Formula; Symmetry; System; Theory; Remark; Result; expt.
KMn(CO3)2; P-1; -; r²SCAN+U; -; "maximum on-site magnetic moment 3.42 μB; magnetization 0.00 T; energetic preference for ferromagnetism over the lowest-lying alternative ordering -9 meV per magnetic atom"; -
kesterite AgCuZnSnSe4; -; -; HSE06+D3; -; cell volume per atom 23.8 Å³/atom; -
Lu3CO2; C2/c; -; phonons alone in r²SCAN, at 300 K; -; electron λ_mfp (300 K, r2SCAN) 11.1 nm; -
titanium tin oxide TiSnO4; P-42_1m; -; HSE06, of the electrons alone, at long wavelengths; -; "linear birefringence 0.114; real part of the refractive index 2.199"; -
SrGe4O9; P321; -; r2SCAN; -; "phonon MFP at 50% of cumulative κ_L at 300 K from the Boltzmann transport equation with r2SCAN 4.3 nm; four-phonon contribution to the total scattering rate of heat-carrying phonons at 300 K (BTE, r2SCAN) 11.8 %"; -
iron gallium germanide Fe3GaGe2; P6/mmm; -; r2SCAN; -; bulk modulus K 127 GPa; -
barium hafnium nitride BaHf4N6; Cmcm; -; r²SCAN+rVV10; -; net magnetic moment μ 0.00 μB/atom; -
scandium vanadium oxide ScVO3; Ibca; -; r²SCAN+U; -; bulk modulus K 195 GPa; -
CuGa3As2Se2; P-4m2; -; HSE06; -; "computed direct gap E_g^dir 0.94 eV; computed SOC-corrected band gap 0.86 eV; crystal density 5.34 g/cm3; energy relative to competing phases 10 meV/atom"; -
Fe7Ge; I4/mmm; (114) surface; r2SCAN; -; workfunction 4.74 eV; -
barium aluminum silicide Ba3Al3Si2; P6_3/mmc; -; r2SCAN; -; cell volume per atom 26.8 Å³/atom; -
barium titanium nitride BaTiN2; P4/nmm; (001) surface; r²SCAN+rVV10; -; ionization potential 1.87 eV; -
copper cadmium gallium sulfide CuCdGaS3; Cm; -; HSE06; -; "computed direct gap E_g^dir 1.41 eV; crystal density 4.51 g/cm3; energy relative to competing phases 29 meV/atom"; -
Cd2OS; I-42d; -; HSE06; -; net magnetic moment μ 0.00 μB/atom; -
Ag2SiS3; P2_1/c; -; r2SCAN; -; "crystal density 4.38 g/cm3; energy relative to competing phases 3 meV/atom; cohesive energy E_c 3.68 eV/atom"; density = 4.3988 g/cm³ (monoclinic, calculated from X-ray cell)
Ba3Lu2O6; I4/mmm; -; r²SCANh; without LO-TO splitting; highest phonon wavenumber at q = 0 (without LO–TO splitting) 585 cm⁻¹; -